Simulation summary

According to r²SCAN ΔSCF on r²SCAN+rVV10 geometries, a Hf atom (in a molecule with no bond to the surface; bonded to 4 O) of intact adsorbed Hf(OMe)4 on Ru(0001) with 1 ML of H in fcc sites (coverage 0.99 per nm²) (remark: its lab check passed, but had no case like this; its calibration, in a metal, may not carry over; the hole is probably overscreened in this small cell; less sure for a transition metal in a compound) has a core-level Hf 4f7/2 binding energy (from the Fermi level, calibrated to one measured line) of 16.13 eV.

At the HSE06 ΔSCF on r²SCAN+rVV10 geometries level, a surface Hf atom (bonded to 6 O, and to O of the adsorbate; 0.8 Å below the adsorbate-free surface's top heavy atom) beside intact adsorbed Si(OEt)4 on clean m-HfO2(-111) (coverage 0.76 per nm²) (remark: its lab check passed, but had no case like this; its calibration, in a metal, may not carry over; less sure for a transition metal in a compound) shows a core-level Hf 4f7/2 binding energy (from the vacuum level of the adsorbate-free surface, calibrated to one measured line) of 21.40 eV.

According to PBEsol ΔSCF on r²SCAN+rVV10 geometries, a Hf atom (bonded to 4 N, and to 2 Al of the surface) of intact adsorbed Hf(NEtMe)4 on pristine aluminum (111) substrate (coverage 0.69 per nm²) (remark: its lab check passed, but had no case like this; its calibration, in a metal, may not carry over; less sure for a transition metal in a compound) has a core-level Hf 4f7/2 binding energy (from the Fermi level, calibrated to one measured line) of 15.67 eV.

According to HSE06 ΔSCF on r²SCAN+rVV10 geometries, a Hf atom (bonded to 4 Cl, and to 3 O of the surface) of intact adsorbed HfCl4 on bare anatase-phase TiO2 (101) substrate (coverage 0.86 per nm²) (remark: its lab check passed, but had no case like this; its calibration, in a metal, may not carry over; less sure for a transition metal in a compound) has a core-level Hf 4f7/2 binding energy (from the vacuum level of the adsorbate-free surface, calibrated to one measured line) of 22.48 eV.

According to PBEsol ΔSCF on r²SCAN+rVV10 geometries, a Hf atom (bonded to 4 O, and to O of the surface) of intact adsorbed Hf(OEt)4 on amorphous SiO2 surface at a coverage of 4.1 Si-CH3 groups per nm² (coverage 0.34 per nm²) (remark: its lab check passed, but had no case like this; one small patch, and a learned potential made the glass; its calibration, in a metal, may not carry over; less sure for a transition metal in a compound) has a core-level Hf 4f7/2 binding energy (from the vacuum level of the adsorbate-free surface, calibrated to one measured line) of 20.28 eV.

According to RPBE ΔSCF on r²SCAN+rVV10 geometries, a Hf atom (bonded to 3 N, H and C, and to Ta of the surface) of intact adsorbed HfCp(NMe2)3 on bare Ta(110) (coverage 0.81 per nm²) (remark: its lab check passed, but had no case like this; partly dissociated, with a bond stretched by over 18%; its calibration, in a metal, may not carry over; less sure for a transition metal in a compound) has a core-level Hf 4f7/2 binding energy (from the Fermi level, calibrated to one measured line) of 15.08 eV.

At the PBEsol ΔSCF on r²SCAN+rVV10 geometries level, a Hf atom (bonded to 4 N, and to N of the surface) of intact adsorbed Hf(NEtMe)4 on clean TiN(100) surface (coverage 0.56 per nm²) (remark: its lab check passed, but had no case like this; its calibration, in a metal, may not carry over; less sure for a transition metal in a compound) shows a core-level Hf 4f7/2 binding energy (from the Fermi level, calibrated to one measured line) of 15.82 eV.

At the PBEsol ΔSCF on r²SCAN+rVV10 geometries level, a Hf atom (bonded to 4 F, and to 2 O of the surface) of intact adsorbed HfF4 on hydroxylated monoclinic ZrO2(-111), with 4.5 bridging OH per nm² (coverage 0.75 per nm²) (remark: its lab check passed, but had no case like this; its calibration, in a metal, may not carry over; a bond of the surface opens; less sure for a transition metal in a compound) shows a core-level Hf 4f7/2 binding energy (from the vacuum level of the adsorbate-free surface, calibrated to one measured line) of 21.70 eV.

At the HSE06 ΔSCF on r²SCAN+rVV10 geometries level, a Hf atom (bonded to 4 N, and to 2 F of the surface) of intact adsorbed Hf(NMe2)4 on AlN(10-10), with one F on each top Al and one H on each top N (coverage 1.08 per nm²) (remark: its lab check passed, but had no case like this; its calibration, in a metal, may not carry over; less sure for a transition metal in a compound) shows a core-level Hf 4f7/2 binding energy (from the vacuum level of the adsorbate-free surface, calibrated to one measured line) of 21.61 eV.